DFT results

low-density non-crystalline InGaZnO4 (mass density 5.24 g/cm³), hydroxyl's O at interstitial H (charge +1)
functional: LAK ΔSCF on r2SCAN geometries
remark: a learned potential made the glass; some sites aren't minima in HSE06; some sites include a lasting rearrangement of the glass
O 1s ΔBE spread (1σ over 31 sites): 0.45 eV